Computed values

hexagonal Na2MgSn in P63/mmc (temperature: 600, bands: hse06, carriers: holes, doping: 19) was studied in AMSET without the carriers' screening of phonons (r2SCAN's bands fitted to HSE06's, with spin-orbit coupling), where its μp at 600 K from AMSET equals 76 cm2/V·s, its hole mobility μh at 600 K along the second-highest-mobility axis (AMSET) equals 114 cm2/V·s, its fraction of hole scattering due to polar phonons in the pure crystal at 600 K equals 91 %, its Fröhlich scattering rate for holes in the pristine material at 600 K equals 56.3 per ps, its hole mobility at p = 10¹⁹ cm⁻³ and 600 K (AMSET) equals 66 cm2/V·s and its electrical conductivity σ computed with AMSET for 10¹⁹ cm⁻³ hole doping at 600 K equals 243 S/cm.

Within AMSET without the carriers' screening of phonons (r2SCAN's bands fitted to HSE06's, with spin-orbit coupling), Ba3CeSe7 in Imm2 is found to have a μp at 600 K from AMSET of 1 cm2/V·s, an AMSET power factor S²σ at optimal hole doping at 600 K of 1.5 μW/(cm K²), a p-type Seebeck coefficient S (10¹⁹ cm⁻³, 600 K, AMSET) of 523 uV/K, a p-type zT_max at 600 K for an assumed κ_lat of 0.09, a hole mobility μh at 600 K along the second-highest-mobility axis (AMSET) of 1 cm2/V·s and a Fröhlich scattering rate for holes in the pristine material at 600 K of 585.8 per ps.

monoclinic Cu4MgNb2Te8 in C2 (temperature: 600, bands: hse06, carriers: holes, doping: 19) was studied in AMSET without the carriers' screening of phonons (r2SCAN's bands fitted to HSE06's, with spin-orbit coupling), where its μp at 600 K from AMSET equals 23 cm2/V·s, its hole mobility μh at 600 K along the second-highest-mobility axis (AMSET) equals 32 cm2/V·s, its fraction of hole scattering due to polar phonons in the pure crystal at 600 K equals 87 %, its Fröhlich scattering rate for holes in the pristine material at 600 K equals 64.8 per ps, its hole mobility at p = 10¹⁹ cm⁻³ and 600 K (AMSET) equals 16 cm2/V·s and its electrical conductivity σ computed with AMSET for 10¹⁹ cm⁻³ hole doping at 600 K equals 26 S/cm.

Within AMSET without the carriers' screening of phonons (r2SCAN's bands fitted to HSE06's, with spin-orbit coupling), hexagonal MoTe2 in P63/mmc is found to have a μp at 600 K from AMSET of 25 cm2/V·s, an AMSET power factor S²σ at optimal hole doping at 600 K of 120.1 μW/(cm K²), a p-type Seebeck coefficient S (10¹⁹ cm⁻³, 600 K, AMSET) of 582 uV/K, a p-type zT_max at 600 K for an assumed κ_lat of 2.17, a hole mobility μh at 600 K along the second-highest-mobility axis (AMSET) of 32 cm2/V·s and a Fröhlich scattering rate for holes in the pristine material at 600 K of 26.3 per ps.

Within AMSET without the carriers' screening of phonons (r2SCAN's bands fitted to HSE06's, with spin-orbit coupling), monoclinic Hg3WO4 in C2/c (temperature: 600, bands: hse06, carriers: holes, doping: 19) is found to have a μp at 600 K from AMSET of 9 cm2/V·s, a hole mobility μh at 600 K along the second-highest-mobility axis (AMSET) of 8 cm2/V·s, a fraction of hole scattering due to polar phonons in the pure crystal at 600 K of 96 %, a Fröhlich scattering rate for holes in the pristine material at 600 K of 322.7 per ps, a hole mobility at p = 10¹⁹ cm⁻³ and 600 K (AMSET) of 8 cm2/V·s and an electrical conductivity σ computed with AMSET for 10¹⁹ cm⁻³ hole doping at 600 K of 13 S/cm.

Within AMSET without the carriers' screening of phonons (r2SCAN's bands fitted to HSE06's, with spin-orbit coupling), cubic Cu3VTe4 in P-43m (temperature: 600, bands: hse06, carriers: holes, doping: 19) is found to have a μp at 600 K from AMSET of 120 cm2/V·s, a hole mobility μh at 600 K along the second-highest-mobility axis (AMSET) of 120 cm2/V·s, a fraction of hole scattering due to polar phonons in the pure crystal at 600 K of 91 %, a Fröhlich scattering rate for holes in the pristine material at 600 K of 24.3 per ps, a hole mobility at p = 10¹⁹ cm⁻³ and 600 K (AMSET) of 77 cm2/V·s and an electrical conductivity σ computed with AMSET for 10¹⁹ cm⁻³ hole doping at 600 K of 124 S/cm.

Ag2MgSiTe4 in I-42m (temperature: 600, bands: hse06, carriers: holes, doping: 19) was studied in AMSET without the carriers' screening of phonons (r2SCAN's bands fitted to HSE06's, with spin-orbit coupling), where its μp at 600 K from AMSET equals 36 cm2/V·s, its hole mobility μh at 600 K along the second-highest-mobility axis (AMSET) equals 38 cm2/V·s, its fraction of hole scattering due to polar phonons in the pure crystal at 600 K equals 95 %, its Fröhlich scattering rate for holes in the pristine material at 600 K equals 69.5 per ps, its hole mobility at p = 10¹⁹ cm⁻³ and 600 K (AMSET) equals 27 cm2/V·s and its electrical conductivity σ computed with AMSET for 10¹⁹ cm⁻³ hole doping at 600 K equals 43 S/cm.

cubic spinel AgIn5S8 in F-43m (temperature: 600, bands: hse06, carriers: holes, doping: 19) was studied in AMSET without the carriers' screening of phonons (r2SCAN's bands fitted to HSE06's, with spin-orbit coupling), where its μp at 600 K from AMSET equals 2 cm2/V·s, its hole mobility μh at 600 K along the second-highest-mobility axis (AMSET) equals 2 cm2/V·s, its fraction of hole scattering due to polar phonons in the pure crystal at 600 K equals 87 %, its Fröhlich scattering rate for holes in the pristine material at 600 K equals 325.4 per ps, its hole mobility at p = 10¹⁹ cm⁻³ and 600 K (AMSET) equals 2 cm2/V·s and its electrical conductivity σ computed with AMSET for 10¹⁹ cm⁻³ hole doping at 600 K equals 3 S/cm.

tetragonal Au4WO5 in I-4 (temperature: 600, bands: hse06, carriers: holes, doping: 19) was studied in AMSET without the carriers' screening of phonons (r2SCAN's bands fitted to HSE06's, with spin-orbit coupling), where its μp at 600 K from AMSET equals 4 cm2/V·s, its hole mobility μh at 600 K along the second-highest-mobility axis (AMSET) equals 1 cm2/V·s, its fraction of hole scattering due to polar phonons in the pure crystal at 600 K equals 64 %, its Fröhlich scattering rate for holes in the pristine material at 600 K equals 119.7 per ps, its hole mobility at p = 10¹⁹ cm⁻³ and 600 K (AMSET) equals 3 cm2/V·s and its electrical conductivity σ computed with AMSET for 10¹⁹ cm⁻³ hole doping at 600 K equals 5 S/cm.

cubic LiTiPtIn in F-43m (temperature: 600, bands: hse06, carriers: holes, doping: 19) was studied in AMSET without the carriers' screening of phonons (r2SCAN's bands fitted to HSE06's, with spin-orbit coupling), where its μp at 600 K from AMSET equals 14 cm2/V·s, its hole mobility μh at 600 K along the second-highest-mobility axis (AMSET) equals 14 cm2/V·s, its fraction of hole scattering due to polar phonons in the pure crystal at 600 K equals 88 %, its Fröhlich scattering rate for holes in the pristine material at 600 K equals 77.1 per ps, its hole mobility at p = 10¹⁹ cm⁻³ and 600 K (AMSET) equals 13 cm2/V·s and its electrical conductivity σ computed with AMSET for 10¹⁹ cm⁻³ hole doping at 600 K equals 21 S/cm.

Within AMSET without the carriers' screening of phonons (r2SCAN's bands fitted to HSE06's, with spin-orbit coupling), YBiO4 in P2/c is found to have a μp at 600 K from AMSET of 0.0 cm2/V·s, an AMSET power factor S²σ at optimal hole doping at 600 K of 1.6 μW/(cm K²), a p-type Seebeck coefficient S (10¹⁹ cm⁻³, 600 K, AMSET) of 536 uV/K, a p-type zT_max at 600 K for an assumed κ_lat of 0.09, a hole mobility μh at 600 K along the second-highest-mobility axis (AMSET) of 0.0 cm2/V·s and a Fröhlich scattering rate for holes in the pristine material at 600 K of 796.1 per ps.

CuCdAlTe3 in Cm was studied in AMSET without the carriers' screening of phonons (r2SCAN's bands fitted to HSE06's, with spin-orbit coupling), where its μp at 600 K from AMSET equals 44 cm2/V·s, its AMSET power factor S²σ at optimal hole doping at 600 K equals 15.0 μW/(cm K²), its p-type Seebeck coefficient S (10¹⁹ cm⁻³, 600 K, AMSET) equals 335 uV/K, its p-type zT_max at 600 K for an assumed κ_lat equals 0.47, its hole mobility μh at 600 K along the second-highest-mobility axis (AMSET) equals 32 cm2/V·s and its Fröhlich scattering rate for holes in the pristine material at 600 K equals 81.2 per ps.